Calculated properties

r²SCAN+SOC gives the (11-20) surface of Nb3VN4 (P3m1) (7.8 Å film) (remark: doubtful: it includes the strain energy of another functional's geometry) a surface energy per unit area of 1.45 J m-2.

HSE06 predicts that Pt₂Sn₃(10-11) surface (R-3c) (8.3 Å film) (remark: doubtful: it includes the strain energy of another functional's geometry) has a surface energy per unit area of 1.01 J m-2.